Computed values

crystal, space group, case, expt., method, result
Ag₅AuIn₂, "C222, No. 21", uniaxial [010] strain of +1.6%, -, DFT (PBEsol), volume per atom 17.8 Å³/atom
scandium orthotantalate, "P-4m2, No. 115", -, -, HSEsol, theoretical energy band gap 3.99 eV
mercury(II) telluride, "F-43m, No. 216", -, "band gap = 0.0 eV (zincblende, 298 K, zero-gap, direct)", RPBE+U+SOC, theoretical energy band gap 0.00 eV
PtAs2, C2/c, -, PtAs2 (Pa-3): Debye temperature = 325 K (approximate), DFT (PBE), Debye temperature derived from elastic moduli 274.9 K